Compound & Space group & System & Functional & Bandgap calculated with spin–orbit coupling (SOC) [eV] \\
\hline
KBeB$_{2}$N$_{3}$ & Cmcm, No. 63 & temperature: 300, bands: hse06, carriers: holes, doping: 19 & derived from HSE06 and from r2SCAN's bands fitted to HSE06's (with spin-orbit coupling) & 2.91 \\
BaAl$_{2}$Te$_{4}$ & I422, No. 97 & temperature: 300, carriers: electrons, doping: 19 & r2SCAN's bands with HSE06's correction to the gap (with spin-orbit coupling) & 2.02 \\
CdZnTe2 & I-42d & - & derived from HSE06 and from r2SCAN's bands with HSE06's correction to the gap (with spin-orbit coupling) & 1.63 \\
InSCl & P2$_{1}$/m, No. 11 & temperature: 300, bands: hse06, carriers: electrons, doping: 19 & derived from HSE06 and from r2SCAN's bands fitted to HSE06's (with spin-orbit coupling) & 2.63 \\
PbICl (lead chloroiodide) & Pnma, No. 62 & temperature: 300, bands: hse06, carriers: holes, doping: 19 & derived from HSE06 and from r2SCAN's bands fitted to HSE06's (with spin-orbit coupling) & 2.77 \\
Ga$_{2}$Al$_{4}$O$_{9}$ & P$\bar{3}$c1, No. 165 & temperature: 300, bands: hse06, carriers: holes, doping: 19 & derived from HSE06 and from r2SCAN's bands fitted to HSE06's (with spin-orbit coupling) & 6.57 \\
ScHI$_{2}$ & R3m, No. 160 & temperature: 300, carriers: holes, doping: 19 & derived from HSE06 and from r2SCAN's bands with HSE06's correction to the gap (with spin-orbit coupling) & 2.69 \\
ZnBe2S3 & Imm2 & temperature: 300, bands: hse06, carriers: holes, doping: 19 & derived from HSE06 and from r2SCAN's bands fitted to HSE06's (with spin-orbit coupling) & 3.98 \\